triclinic BiAuS$_{2}$ (space group P1, no. 1)
functional: r2SCAN+rVV10
theoretical min. direct gap: 1.53 eV
theoretical band gap including spin-orbit coupling: 0.61 eV

Ba4AuBi2 (space group R-3m)
functional: r2SCAN+rVV10
ΔH$_{f}$: -1.01 eV per atom

Pb2LuAl3O8 (space group Pn-3m)
functional: DFT (r2SCAN)
B: 110 GPa

monoclinic K$_{3}$Ca$_{2}$PaTe$_{6}$ (space group C2/m, no. 12)
functional: r2SCAN+rVV10
theoretical smallest same-k valence-to-conduction gap with SOC: 1.21 eV

tetragonal Ca$_{5}$Mg$_{4}$Ga (space group P4/mmm, no. 123)
functional: DFT (r2SCAN)
density of states at the Fermi level: 0.72 per eV per atom

tetragonal NaSr$_{2}$YF$_{8}$ (space group I$\bar{4}$m2, no. 119)
functional: r2SCAN + SOC
VB spin splitting: 0.00 meV
spin-splitting energy ΔE (CB): 0.00 meV

tetragonal FeCo$_{4}$Ni$_{4}$ (space group I4/mmm, no. 139)
functional: DFT (r2SCAN)
unscreened free-electron (Drude) plasma energy: 6.51 eV
smallest principal Drude plasma energy ħω_p: 6.44 eV
lowest plasmon frequency: 11.79 eV
localized surface plasmon resonance quality factor −ε$_{1}$/ε$_{2}$ at 633 nm: 0.43
absorptance averaged over the solar spectrum in the opaque limit: 30 %
T$_{lum}$ (film thickness 10 nm): 19 %

monoclinic NH$_{4}$C$_{2}$HO$_{4}$ (space group P2$_{1}$/c, no. 14)
functional: r2SCAN+rVV10
bulk elastic modulus: 25 GPa